Q: What does r2SCAN+D3(BJ) give for C7H3F2As in P21/m (remark: doubtful: two programs disagree under rVV10)?
A: The conventional-cell β is 90.94 degrees.

Task: estimate the DFT (r2SCAN) result for monoclinic NbO4Sb in C2/c (remark: doubtful: two programs disagree under PBEsol).
Answer: conventional-cell β 126.4 degrees